First-principles data

1. AlGaP₂Te₄Se₄ (P1, no. 1), +0.5% [100] uniaxial strain: TASK calculated band-gap energy 1.5 eV